[HSE06] elpasolite Rb2KScF6: calculated band-gap energy = 8.67 eV
[HSE06] LiFe2O3 (P-1, #2): calculated band-gap energy = 1.65 eV
[HSE06] Cd3O2Cl2 (P21/c, #14): calculated band-gap energy = 2.68 eV
[r2SCAN] Ba2AgReO6 (R-3, #148): calculated band-gap energy = 1.63 eV
[r2SCAN] LaCo3Ni2 (Cmmm, #65): calculated band-gap energy = 0.00 eV
[HSE06] LiYTi2O6 (R3, #146): calculated band-gap energy = 5.39 eV
[GW (G0W0@r2SCAN)] Ca3N2 (Ia-3, #206): calculated band-gap energy = 2.19 eV [measured: band gap 1.55 eV (α, anti-bixbyite)]
[PBE] SrReN3 (C2/c, #15): calculated band-gap energy = 2.07 eV
[r2SCAN] chalcopyrite ZnSiP2: calculated band-gap energy = 1.56 eV [measured: band gap 2.1 eV (chalcopyrite)]
[r2SCAN] Cu2ZrF10 (P-6m2, #187): calculated band-gap energy = 1.04 eV
[an optimally tuned hybrid with spin-orbit coupling] α-CsPbI3 (Pm-3m): calculated band-gap energy = 0.94 eV
[HSE06] In2SnTeBr2 (Cmmm, #65): calculated band-gap energy = 0.67 eV